compound	symmetry	system	method	remark	result
C4H9AsO4S	Pc	-	r²SCAN+D3(BJ)	doubtful	CBM effective mass 3.00 mₑ
AlCo2Ta	Fm-3m, No. 225	-	GGA-PBEsol	-	mL (most magnetic element) 0.053 Bohr magnetons
Mg2HgS2Te	P3m1, No. 156	+0.5% [0001] uniaxial strain	r²SCAN	-	a 4.229 Å; c-axis lattice parameter 20.86 Å; mass density 4.532 g/cc; average distance from each atom to its closest neighbor 2.532 Å; shortest Te–X distance (X in the first shell) 2.710 Å; longest Te bond length in the first coordination shell 2.847 Å
Cd3Mg2S3Se2	Imm2, No. 44	+1% [001] uniaxial strain	r²SCAN	-	energy difference ΔE with respect to the unstrained lattice 0.180 meV atom⁻¹; applied uniaxial stress (σ > 0 for tension) 0.257 GPa